| crystal | case | functional | remark | result |
|---|---|---|---|---|
| Pca2_1 HfO₂ (111) slab in vacuum (5 cation layers) | c-axis polarization, 3 HCl added to each side of the slab, in-plane cell area 45 Å² | r2SCAN+rVV10 | not checked against measurements | mean bond length of Cl bound to 1 cation (at the polarization's negative face) 2.49 Å; mean Bader charge of Cl bound to 1 cation (at the polarization's negative face) -0.67 e; mean bond length of Cl bound to 2 cations (at the polarization's negative face) 2.58 Å; mean Bader charge of Cl bound to 2 cations (at the polarization's negative face) -0.66 e; mean bond length of O bound to 3 cations (at the polarization's negative face) 2.09 Å; mean Bader charge of O bound to 3 cations (at the polarization's negative face) -1.30 e |
| a free-standing (101) film of 8 cation layers cut from polar orthorhombic (Pca21) ZrO2 | polar axis c, with 1 × (O replaced by 2 Cl) on each face per 37 Å² cell, faces named by its polarization as cut | r2SCAN+rVV10 | not checked against measurements; the film left that phase as it relaxed, and what it became depends on the search | mean bond length of Cl bound to 1 cation (at the polarization's negative face) 2.38 Å; mean Bader charge of Cl bound to 1 cation (at the polarization's negative face) -0.64 e; mean bond length of Cl bound to 2 cations (at the polarization's negative face) 2.71 Å; mean Bader charge of Cl bound to 2 cations (at the polarization's negative face) -0.70 e; mean bond length of O bound to 3 cations (at the polarization's negative face) 2.10 Å; mean Bader charge of O bound to 3 cations (at the polarization's negative face) -1.30 e |
| Pca2_1 Hf₀.₅Zr₀.₅O₂ (110) slab in vacuum (8 cation layers) | P ∥ c, alt. Hf/Zr planes, O swapped for 2 Cl on both sides, 1× per side per 37 Å² | r2SCAN+rVV10 | not checked against measurements | mean bond length of Cl bound to 1 cation (at the surface) 2.37 Å; mean Bader charge of Cl bound to 1 cation (at the surface) -0.63 e; mean bond length of Cl bound to 2 cations (at the surface) 2.71 Å; mean Bader charge of Cl bound to 2 cations (at the surface) -0.69 e; mean bond length of O bound to 3 cations (at the surface) 2.09 Å; mean Bader charge of O bound to 3 cations (at the surface) -1.29 e |